Simulation summary

HSE06 run on Cu1 Ga1 Mg1 Pt1 (space group #216) finished: calculated E_gap = 0.0 eV
r²SCAN run on As4 In8 N3 Sb1 (space group #156) (remark: doubtful: the result may have an error that comes from the set-up or the analysis) finished: mean distance between the In site and its first-shell neighbors = 2.467 Å
PBEsol run on Cd2 Pb3 S8 Sn3 (space group #25), uniaxially strained by +1.5% along [100] finished: E_strain = 0.994 meV per atom, axial stress under uniaxial loading (tensile positive) = 0.985 GPa
r²SCAN+D3(BJ)-ATM run on As1 C2 V4 Zn1 (space group #187) finished: average volume per atom = 12 Å³/atom
PET-OMat-S (machine-learned potential) run on O8 Ti3 W1 (space group #71) finished: min. optical phonon freq. at Γ (imag. as negative) = -79.09 cm^-1
r²SCAN run on La1 Mn1 N1 P1 (space group #129), ferromagnetically ordered finished: net magnetization = 0.5 Bohr magnetons per atom
MS-B86bl run on Al4 Ga1 N8 Sc3 (space group #8), under biaxial strain of +2% in the (010) plane finished: effective mass of electrons = 0.33 m_0
DD-RSH-CAM run on C1 S2 (space group #205) finished: calculated E_gap = 6.2 eV